Calculated properties

* AlBN2 [R3m, No. 160], (0001) biaxial strain, ε_∥ = +2%, ε_⊥ = 0: SevenNet-l3i5 (machine-learned potential) lowest ω_opt(Γ) (< 0 if imaginary) 277.1 cm^-1
* C3Ge5Si2 [R3m, No. 160]: PBE ΔE_f 0.49 eV atom⁻¹